DFT results

r²SCAN gives Zr3GeO8 (space group Pmmm) (+3% uniaxial strain parallel to [010]) a maximum first-shell bond length around zirconium of 2.177 Å and a mean ε_trans of -0.439 %.
GGA-PBEsol predicts that HfZrW2Mo2 (space group Imm2) (+2.25% biaxial strain parallel to (001)) has a maximum first-shell bond length around zirconium of 3.295 Å and a strain perpendicular to the (001) plane of -2.417 %.
GGA-PBEsol predicts that SrZrSi2 (space group Amm2) has a maximum first-shell bond length around zirconium of 2.817 Å.
GGA-PBEsol predicts that Cr4ZrMo3N8 (space group Cm) (-2.4% uniaxial strain parallel to [010]) has a maximum first-shell bond length around zirconium of 2.278 Å and a mean ε_trans of 0.599 %.
LDA predicts that Sr3ZrHfTiO9 (space group Amm2) has a maximum first-shell bond length around zirconium of 2.097 Å.
GGA-PBE gives Pb2ZrSnO6 (space group Pmm2) (-0.5% biaxial strain parallel to (001)) a maximum first-shell bond length around zirconium of 2.290 Å and a strain perpendicular to the (001) plane of 0.566 %.
GGA-PBEsol predicts that HfZr5N6 (space group C2/m) (+0.5% uniaxial strain along [010]) has a maximum first-shell bond length around zirconium of 2.306 Å and a mean ε_trans of -0.138 %.
GGA-PBEsol gives Zr2TaCo2Si3 (space group Cmc21) (-1.6% biaxial strain parallel to (001)) a maximum first-shell bond length around zirconium of 3.415 Å and a strain perpendicular to the (001) plane of 1.091 %.
GGA-PBEsol gives ZrSnSi2O8 (space group Immm) (-4.5% biaxial strain in the (001) plane) a maximum first-shell bond length around zirconium of 2.101 Å and a strain perpendicular to the (001) plane of 0.963 %.
r²SCAN predicts that Zr4HfO10 (space group Immm) has a maximum first-shell bond length around zirconium of 2.205 Å.
r²SCAN gives ZrTi3Si3Ge (space group Pm) (+2.4% biaxial strain in the (001) plane) a maximum first-shell bond length around zirconium of 2.939 Å and a strain perpendicular to the (001) plane of -1.939 %.
GGA-PBE gives ferroelectric orthorhombic zirconia (+0.8% uniaxial strain parallel to [001]) a maximum first-shell bond length around zirconium of 2.304 Å and a mean ε_trans of -0.183 %.
GGA-PBE predicts that HfZr2Ni3 (space group Amm2) (+1.2% uniaxial strain along [100]) has a maximum first-shell bond length around zirconium of 2.757 Å and a mean ε_trans of -0.468 %.
GGA-PBEsol predicts that ZrTiN2O (space group Cm) (-1.6% uniaxial strain parallel to [100]) has a maximum first-shell bond length around zirconium of 2.410 Å and a mean ε_trans of 0.641 %.
GGA-PBEsol gives ZrP2S6 (space group Fdd2) (-2.4% biaxial strain parallel to (100)) a maximum first-shell bond length around zirconium of 2.558 Å and a strain perpendicular to the (100) plane of 3.307 %.
r²SCAN predicts that ZrSnGe4Si2O16 (space group Cm) (-1.6% uniaxial strain parallel to [001]) has a maximum first-shell bond length around zirconium of 2.103 Å and a mean ε_trans of 0.453 %.